DFT (r2SCAN) run on dicesium chromate (Pnma) finished: shear modulus = 12 GPa, Young's modulus E = 31 GPa